Crystal & Space group & Method & Result \\
\hline
tetragonal Ca$_2$IrPd$_3$Sn$_4$ & #115 & r²SCAN & V/N 21.9 A^3/atom \\
trigonal CeYO$_2$S & #156 & r²SCAN & electron density-of-states effective mass 2.2 m₀; electron effective density of states (Nc) at room temperature 8.1e+19 per cm³; separation between the lowest conduction band and the next one of the same spin 0.37 eV; absolute energy difference between the majority- and minority-spin conduction band edges 0.31 eV; valence-band hole effective mass 24 m₀; hole DOS effective mass 13 m₀ \\
monoclinic ordered In$_{0.5}$Ga$_{1.5}$O$_3$ & #8 & r2SCAN shifted to the HSE06 gap & direct absorption edge (α = 1 μm⁻¹) 3.74 eV; theoretical offset of the absorption onset above the band gap 0.39 eV; direct absorption edge (α = 10 μm⁻¹) 4.77 eV; linear absorption coefficient (direct transitions, 589 nm) 0.00 per μm; ideal solar cell efficiency η (thickness L = 0.5 μm, direct absorption) 0.5 % \\
monoclinic Ba$_4$YPt$_3$O$_{12}$ & #12 & r²SCAN & net magnetic moment μ 0.05 μB per atom \\
CsK2Mg2F7 & I4/mmm & r2SCAN shifted to the HSE06 gap & long-wavelength refractive index 1.45; ε$_∞$ 2.11; 589 nm refractive index 1.46; long-wavelength birefringence 0.000; Δn at 589 nm 0.000; Abbe's number 100 \\
tetragonal YHfRh$_2$ & #123 & r²SCAN & principal EFG component V$_{zz}$ at the Rh site 2.88 ×10²¹ V/m²; EFG asymmetry (Rh) 0.01 \\
rhombohedral Ti$_3$IrS$_8$ & #166 & r2SCAN+rVV10 & unscreened Drude plasma frequency ħω_p 2.52 eV; minimum unscreened ħω_p over polarizations 0.33 eV; ħω of the lowest plasmon 7.45 eV; total solar absorptance of an opaque surface 65 %; daylight transmission at 10 nm thickness 43 %; hyperbolic bandwidth 0.27 eV \\
rhombohedral Sr$_2$Pb$_7$O$_{16}$ & #148 & r²SCAN & energy offset between the first and second valence bands 0.00 eV \\